DFT results

Q: What does rev-vdW-DF2 give for CH3CNC(a) → CH2CNC(a) + H(a) on the Ru(0001) facet (remark: not checked against measurements)?
A: The energy change of the surface reaction, each species adsorbed on its own is -0.24 eV.

Q: What does rev-vdW-DF2 give for the formation of Al(N(CH3)2)2Cl* and Rh(PF3)2* from Al(N(CH3)2)2* and RhCl(PF3)2* on the Al/Rh termination of RhAl(110) (remark: this method puts whole depositions too far uphill)?
A: The energy change of the surface reaction, each species adsorbed on its own is -1.04 eV.

Task: estimate the optB88-vdW//rev-vdW-DF2 result for Mo(OH)Cl2* decomposition to Mo(OH)Cl* + Cl* over Mo/N-terminated β-Mo2N(001) (remark: this method puts whole depositions too far uphill).
Answer: energy change of the surface reaction, each species adsorbed on its own -0.21 eV

Q: What does optB88-vdW//rev-vdW-DF2 give for CH3CNCH3_ads → CH3NCCH2_ads + H_ads on aluminum-terminated RuAl(100) (remark: not checked against measurements)?
A: The energy change of the surface reaction, each species adsorbed on its own is 0.14 eV.